Simulation summary

Ag3NO3Se (R3c), Sb substitutional on Ag (Sb_Ag), 1 in 12 by HSE06 => substitution energy E_sub 0.84 eV
Cu3FeSe4 (P-43m), Ga substituting for Fe, 1 in 4 by PBEsol => substitution energy E_sub 0.02 eV